Simulation summary

## silicon carbodiimide nitride (Aea2), point defect Rh_Si
HSE06 results
distance from the Rh atom to its nearest neighbour, N (charge +1): 1.82 Å
displacement of the Rh atom from the lattice site (charge +1): 0.23 Å
distance from the Rh atom to its nearest neighbour, N (charge 0): 1.93 Å
displacement of the Rh atom from the lattice site (charge 0): 0.31 Å
distance from the Rh atom to its nearest neighbour, N (charge -1): 1.97 Å
displacement of the Rh atom from the lattice site (charge -1): 0.44 Å

## Al3N4Y (Cm), point defect Rh_Al, ordered alloy, Wyckoff position 2a, coordinated by 4 N at an average distance of 1.95 Å
DD-RSH-CAM results
distance from the Rh atom to its nearest neighbour, N (charge +2): 1.77 Å
displacement of the Rh atom from the lattice site (charge +2): 0.55 Å
distance from the Rh atom to its nearest neighbour, N (charge +1): 1.90 Å
displacement of the Rh atom from the lattice site (charge +1): 0.13 Å
distance from the Rh atom to its nearest neighbour, N (charge 0): 1.95 Å
displacement of the Rh atom from the lattice site (charge 0): 0.16 Å